Calculated properties

At the r2SCAN+rVV10 level, Mn_6 cluster on the clean TiC(100) surface (unreacted with the surface) (remark: this method missed its lab check) shows a heaped or upright minus flat-lying energy difference of 0.22 eV.
According to DFT-PBEsol, Nb_2 on ML 1T-HfS$_{2}$ (unreacted with the surface) (remark: the same calculation in r2SCAN+rVV10 missed its lab check) has a heaped or upright minus flat-lying energy difference of 2.99 eV.
According to r2SCAN+rVV10, a 5-atom Au cluster on monolayer 1T-PtSe2 (unreacted with the surface) (remark: this method missed its lab check; the flat form isn't level) has a heaped or upright minus flat-lying energy difference of 0.00 eV.
At the HSE06+D3(BJ)//r2SCAN+rVV10 level, Re_6 cluster on 1L-MoS$_{2}$ (unreacted with the surface) (remark: the same calculation in r2SCAN+rVV10 missed its lab check; the program warned about an electronic state) shows a heaped or upright minus flat-lying energy difference of -2.37 eV.
According to DFT-PBEsol, a 6-atom Cu cluster on bare monoclinic WO3(001) (unreacted with the surface) (remark: the same calculation in r2SCAN+rVV10 missed its lab check; the flat form isn't level) has a heaped or upright minus flat-lying energy difference of -0.87 eV.
At the r2SCAN+rVV10 level, Zn_4 cluster on the clean RuO$_{2}$(110) surface (unreacted with the surface) (remark: this method missed its lab check; the slab's magnetism may be an artefact) shows a heaped or upright minus flat-lying energy difference of 1.60 eV.
At the DFT-PBEsol level, Nb_5 cluster adsorbed on Ag(111) (unreacted with the surface) (remark: the same calculation in r2SCAN+rVV10 missed its lab check) shows a heaped or upright minus flat-lying energy difference of 0.02 eV.
At the DFT-PBEsol level, Nb_6 cluster adsorbed on Ta(110) (unreacted with the surface) (remark: the same calculation in r2SCAN+rVV10 missed its lab check) shows a heaped or upright minus flat-lying energy difference of 0.63 eV.